r2SCAN ΔSCF on r2SCAN+rVV10 geometries gives an O atom (in CH2O; bonded to C, and to 2 Ta of the surface) of the adsorbed product of the step OMe* → H2C=O* + H* (earlier: OMe is adsorbed alone) on adsorbate-free Ta(110) (coverage 0.81 × 10¹⁴ cm⁻²) (remark: not checked against measurements; the product may have lower forms) a core-level O 1s binding-energy shift (relative to O bonded to H and C in gaseous MeOH, after adding the adsorbate-free surface's work function) of -2.73 eV, an initial-state part of the O 1s shift (relative to O bonded to H and C in gaseous MeOH, after adding the adsorbate-free surface's work function) of 2.10 eV and a final-state (screening) part of the O 1s shift (relative to O bonded to H and C in gaseous MeOH, after adding the adsorbate-free surface's work function) of -4.83 eV. r2SCAN ΔSCF on r2SCAN+rVV10 geometries gives an O atom (in C4H11O3Si; bonded to C and Si; accepting an H bond from O) of the adsorbed product of the step O-Si(OEt)3* + H2O → O-Si(OH)(OEt)2* + EtOH (earlier: Si(OEt)4 binds at O-H and loses OEt as EtOH) on a-InGaZnO₄ functionalized with OH at 6.9 groups/nm² (coverage 0.86 × 10¹⁴ cm⁻²) (remark: not checked against measurements; one small patch, and a learned potential made the glass; the surface is metastable, as it has a lower form; the product may have lower forms) a core-level O 1s binding-energy shift (relative to O bonded to C and Si in gaseous Si(OEt)4) of -0.81 eV, an initial-state part of the O 1s shift (relative to O bonded to C and Si in gaseous Si(OEt)4) of 0.02 eV and a final-state (screening) part of the O 1s shift (relative to O bonded to C and Si in gaseous Si(OEt)4) of -0.83 eV. HSE06 ΔSCF on r2SCAN+rVV10 geometries gives an O atom (in ClMoO2; bonded to Mo; accepting an H bond from O) of the adsorbed product of the step O-H* + MoO2Cl2 → O-MoO2Cl* + HCl on hydroxylated anatase TiO₂(001) surface (4.7 terminal OH/nm²) (coverage 0.78 × 10¹⁴ cm⁻²) (remark: not checked against measurements; the real surface's full reconstruction is left out; the product may have lower forms) a core-level O 1s binding-energy shift (relative to O bonded to Mo in gaseous MoO2Cl2) of -1.57 eV. PBEsol ΔSCF on r2SCAN geometries predicts that a Ca–Zr defect pair (CaHf–ZrHf) in monoclinic HfO₂ (charge -2, atom: O with 1 Zr at 1.96 Å, 1 Hf at 2.05 Å and 1 Ca at 2.21 Å, 2.0 Å from the defect) (remark: such values missed their lab check) has a core-level O 1s binding-energy shift (relative to the same site in the perfect crystal) of -0.96 eV and a core-level O 1s binding-energy shift (relative to the mean over O's sites in the perfect crystal) of -1.20 eV. HSE06 ΔSCF on r2SCAN+rVV10 geometries predicts that an O atom (in C8H21HfO4; bonded to H, C and Hf; donating an H bond to O) of reacted Hf(OEt)4 (turned into C8H21HfO4 (with H from the slab, on O)) on α-cristobalite SiO₂(101) slab with single (Q3) silanols at a coverage of 4.9 nm⁻² (coverage 0.61 × 10¹⁴ cm⁻²) (remark: not checked against measurements; other products may be lower) has a core-level O 1s binding-energy shift (relative to O bonded to C and Hf in gaseous Hf(OEt)4, a mean over 4 such atoms) of 2.24 eV. r2SCAN ΔSCF gives an O atom (neighbours Zn at 1.88 Å (which has 4 O), Zn at 2.04 Å (4 O), In at 2.24 Å (6 O), In at 2.30 Å (5 O); 2.37 Å from the defect) at interstitial H (charge -1; as H on metal; nearest metals Zn at 1.6 Å, In at 1.8 Å, Zn at 2.4 Å, Zn at 2.9 Å and Zn at 3.1 Å) in amorphous In-Zn mixed oxide with a molar In-to-Zn ratio of 1:2 (remark: not checked against measurements; a learned potential made the glass; usually not the lowest form at this charge; without the cell's charged background, about 0.2 eV higher per unit of positive charge) a core-level O 1s binding-energy shift (relative to its element's mean in the defect-free film) of -0.43 eV. r2SCAN ΔSCF predicts that a hydroxyl's O at interstitial H (charge +1) in non-crystalline Ga₂O₃ (remark: a learned potential made the glass; without the cell's charged background, about 0.2 eV higher per unit of positive charge; some sites include a lasting rearrangement of the glass) has a core-level O 1s binding-energy shift (relative to its element's mean in the defect-free film, mean over 31 sites) of 1.39 eV, a core-level O 1s binding-energy shift (relative to its element's mean in the defect-free film, lowest of 31 sites) of 0.75 eV, a core-level O 1s binding-energy shift (relative to its element's mean in the defect-free film, highest of 31 sites) of 1.97 eV, a core-level O 1s binding-energy shift (relative to its element's mean in the defect-free film, mean over the 26 sites where it's bonded to 2 Ga) of 1.39 eV and a core-level O 1s binding-energy shift (relative to its element's mean in the defect-free film, mean over the 5 sites where it's bonded to 3 Ga) of 1.36 eV. r2SCAN ΔSCF predicts that an O atom (of a hydroxyl; neighbours Ga at 1.93 Å (which has 5 O), Zn at 2.08 Å (5 O), Zn at 2.16 Å (5 O); H at 0.973 Å; 0.97 Å from the defect) at interstitial H (charge +1; as a hydroxyl; nearest metals Zn at 2.4 Å, Ga at 2.4 Å, Ga at 2.5 Å, Zn at 2.6 Å and Ga at 2.7 Å) in amorphous Ga-Zn oxide (Ga:Zn = 2:1) (remark: a learned potential made the glass; without the cell's charged background, about 0.2 eV higher per unit of positive charge) has a core-level O 1s binding-energy shift (relative to its element's mean in the defect-free film) of 1.31 eV.